PtTe in R3̄m, neutral N at an interstitial site (Nᵢ), 28-atom cell, Te-rich growth conditions; PET-OMat-S (machine-learned potential); formation energy 2.84 eV
(0001) Pr surface in P6₃/mmc, 5.6 Å thin film; DFT-PBEsol; surface energy 0.99 J/m²